formula; space group; system; expt.; method; result
Ti2ZrCN2; I4/mmm; -4.5% biaxial strain in the (110) plane; -; SevenNet-0 (machine-learned potential); "energy relative to the unstrained structure 102.9 meV atom⁻¹; average in-plane stress (tensile positive) -37.02 GPa"
MgO; Fm-3m; -; static permittivity 9.8 (bulk); GGA-PBEsol; static ε_r 10
ordered AlAs0.75Sb0.25; Cm; ε_biax = +0.5% in the (010) plane; -; GGA-PBEsol; electron effective mass 0.10 m_0
Fe3V2O8; Cmce; -; -; PBE+U; V/N 12 Å^3/atom
Al4As3P; P-43m; -; -; GW (G0W0@PBE); calculated E_gap 1.9 eV
HfNb2N3; P-3m1; -; -; PET-MAD-S 1.6 (machine-learned potential); V/N 11 Å^3/atom
Ba7V6Al7; P-3m1; -; -; GGA-PBE; V/N 28 Å^3/atom
WCr2Si6; C222; +2% biaxial strain in the (001) plane; -; GGA-PBEsol; "unit-cell edge length a 4.562 angstrom; b-axis length 7.853 angstrom; unit-cell edge length c 6.339 angstrom; crystal density 6.673 g/cc; average nearest-neighbour interatomic distance 2.459 angstrom; shortest W nearest-neighbour distance 2.542 angstrom"
ordered Ta0.5Nb1.5VN3; P3m1; ε_biax = -0.75% in the (0001) plane; -; DFT-LDA; mean density of states in a window of roughly ±0.4 eV centred on E_F 0.173 states/eV per atom
alpha-berlinite (AlPO4); -; -; -; HSE06@PBE; calculated E_g (direct) 7.573 eV
Ba2SrTi3O9; Pm; ε_biax = +2.4% in the (001) plane; -; WC; electron effective mass 0.61 m_0
ordered Mg0.4Zn0.6S; R3m; ε_biax = +3% in the (0001) plane; -; GGA-PBEsol; "unit-cell edge length c 46.57 angstrom; crystal density 3.160 g/cc; average nearest-neighbour interatomic distance 2.368 angstrom; shortest Mg nearest-neighbour distance 2.428 angstrom; distance from magnesium to the furthest atom in its first coordination sphere 2.454 angstrom; ε_⊥ (normal to the (0001) plane) -2.117 %"